First-principles data

## Ni3Zr (#166)
DFT (r2SCAN) results
colour CIELAB (L*): 83
colour CIELAB (a*): -2
colour CIELAB (b*): -2
colour CIELAB (C*): 3

## ZrScS3 (#188)
DFT (r2SCAN) results
colour CIELAB (L*): 54
colour CIELAB (a*): -1
colour CIELAB (b*): -6
colour CIELAB (C*): 6

## FeCu2Zn (P4mm)
DFT (r2SCAN) results
colour CIELAB (L*): 78
colour CIELAB (a*): 5
colour CIELAB (b*): 5
colour CIELAB (C*): 7

## GaInHf4P2 (#187)
DFT (r2SCAN) results
colour CIELAB (L*): 77
colour CIELAB (a*): -3
colour CIELAB (b*): 0.00
colour CIELAB (C*): 3

## Y4HfPd15 (P4/mmm)
DFT (r2SCAN) results
colour CIELAB (L*): 78
colour CIELAB (a*): 0.00
colour CIELAB (b*): -7
colour CIELAB (C*): 7

## AlAgScLa (#216)
DFT (r2SCAN) results
colour CIELAB (L*): 72
colour CIELAB (a*): 5
colour CIELAB (b*): -6
colour CIELAB (C*): 8

## SnZrK2Te4 (#10)
r2SCAN+rVV10 results
colour CIELAB (L*): 60
colour CIELAB (a*): 1
colour CIELAB (b*): 2
colour CIELAB (C*): 2

## Al2Zn10La (#69)
DFT (r2SCAN) results
colour CIELAB (L*): 89
colour CIELAB (a*): -1
colour CIELAB (b*): 1
colour CIELAB (C*): 2